{"compound": "Sc single atom + V_Se(top) + V_Se(bottom), nearest pair, in free-standing 1T-HfSe2 monolayer", "system": "at the site where it adsorbs", "method": "r²SCAN+rVV10", "Bader charge of Sc [e]": 1.06, "shortest Sc-Se distance [Å]": 2.58, "shortest Sc-Hf distance [Å]": 3.04}
{"compound": "extra Sc atom in porous organosilicate dielectric (SiCOH) with 2 CH3 : 3 Si", "system": "q = +1 e, averaged over the simulation cells", "method": "r2SCAN", "remark": "the glass is a bond-switching model", "Bader charge of Sc (at the start of migration) [e]": 2.04, "net spin moment (at the start of migration) [μB]": 0.0, "distance from Sc to its nearest atom (at the start of migration) [Å]": 1.90, "strain energy of the glass (at the start of migration) [eV]": 8.75}